Calculations on Ba3Au2Zn3 (Cmcm) with DFT-r2SCAN yield an ε′(633 nm) of -9.0 and an imaginary dielectric function ε_2(633 nm) of 10.

With r2SCAN+rVV10, we obtain for Rb2Au2ZrTe4 (C222) an electron effective mass for density of states calculations of 0.69 m_0, a CB effective density of states at 300 K of 1.4e+19 per cm³, an energy separation to the next conduction band of 0.52 eV, an effective mass (holes) of 0.80 m_0, an effective hole mass for density of states calculations of 0.99 m_0 and a valence-band effective DOS at 300 K of 2.5e+19 per cm³.

With DFT-r2SCAN, we obtain for Ho3Os (Pnma) an elastic stiffness C44 of 28.5 GPa, an elastic stiffness C55 of 43.7 GPa and an elastic stiffness C66 of 39.3 GPa.

With DFT-r2SCAN, we obtain for Hf3Pd2In3 (P-62m) (remark: metallic, and in good metals electrons carry most of the heat) a Pugh ratio (K/G) of 2.51, a longitudinal elastic wave velocity (v_l) of 4.11 km s⁻¹, a transverse elastic wave velocity v_t of 2.10 km s⁻¹, an average acoustic velocity of 2.35 km s⁻¹, a Debye temp. of 258 K and a minimum lattice thermal conductivity κ_min of 0.63 W m⁻¹ K⁻¹.

With DFT-r2SCAN, we obtain for Sc6GeSe5 (C2/m) a CIE L* of 58, an a* (CIELAB colour) of -8, a CIELAB b* (+ yellow, − blue) of -5 and a C*_ab of 9.

With DFT-r2SCAN, we obtain for Hf2MnAl3 (R-3m) a largest on-site spin moment (sphere-integrated) of 3.25 μ_B.

With DFT-r2SCAN, we obtain for Y2CoIrAl (Imm2) a magnetic moment at the Y site of -0.06 μ_B, a magnetic moment at the Co site of 1.22 μ_B and a magnetic moment at the Ir site of 0.11 μ_B.

Calculations on TiIr5Ga4 (P4/mmm) with DFT-r2SCAN yield an atomic volume of 14.1 Å^3/atom.

Calculations on Ti4FeIr (P4/mmm) with DFT-r2SCAN yield an ε″ (interband, 0.5 eV) of 61, an ε″ (interband, 0.75 eV) of 33, an ε″ (interband, 1 eV) of 27, an ε″ (interband, 1.25 eV) of 29, an ε″ (interband, 1.5 eV) of 29 and an ε″ (interband, 2 eV) of 33.

Calculations on Ba2Pd4AgGe3 (P-4m2) with DFT-r2SCAN yield a σ_abs/V for a small spherical nanoparticle in water at λ = 400–700 nm of 29 μm²/μm³ and a σ_abs/V for a small spherical nanoparticle in water at λ = 700–1350 nm of 7.2 μm²/μm³.

With DFT-r2SCAN, we obtain for Ba3Pt4Ge4 (Immm) a ⟨q_Bader⟩(Ba) of 1.30 e, a ⟨q_Bader⟩(Pt) of -0.97 e and a ⟨q_Bader⟩(Ge) of -0.01 e.

Calculations on La2RhGa3 (Cm) with DFT-r2SCAN yield a ρλ along the worst axis of 36.6 ×10⁻¹⁶ Ω m².

With r2SCAN+rVV10 shifted to the HSE06 gap, we obtain for C8H12Cu2O8P2 (P2_1/c) a long-wavelength refractive index of 1.74, an optical permittivity ε_opt of 3.04, a 589 nm refractive index of 1.79, a long-wavelength refractive-index anisotropy of 0.165, a birefringence at 589 nm of 0.185 and an Abbe value of 20.

With DFT-r2SCAN, we obtain for LaScZnAl (F-43m) an atomic volume of 23.2 Å^3/atom.

Calculations on Ba2Ag6Zn3 (P-62m) with DFT-r2SCAN yield a CIE L* of 86, an a* (CIELAB colour) of 1, a CIELAB b* (+ yellow, − blue) of 1 and a C*_ab of 2.

Calculations on Hf3TcRu2 (P4/mmm) with DFT-r2SCAN yield an ε″ (interband, 0.5 eV) of 24, an ε″ (interband, 0.75 eV) of 8.3, an ε″ (interband, 1 eV) of 8.3, an ε″ (interband, 1.25 eV) of 11, an ε″ (interband, 1.5 eV) of 16 and an ε″ (interband, 2 eV) of 23.